Compound, Space group, System, Functional, Isomer shift against InSb (Sb) [mm/s], Quadrupole coupling (Sb) [mm/s], Field gradient Vzz (Sb) [×10²¹ V/m²], Field gradient's asymmetry (Sb)
PaAgSbN, "P4/nmm, no. 129", 121Sb Mössbauer parameters, r2SCAN meta-GGA, 0.93, -5.34, 12.2, 0.00
La2AuSb, "Cmcm, no. 63", 121Sb Mössbauer parameters, r2SCAN+rVV10, 0.96, -0.56, 1.27, 0.47
Sn4BiSb3, Pm-3m, 121Sb Mössbauer spectrum, r2SCAN+rVV10, -1.43, 0.46, -1.05, 0.00
NiAs-type NiSb, -, 121Sb Mössbauer parameters, r2SCAN meta-GGA, 0.54, -3.88, 8.86, 0.00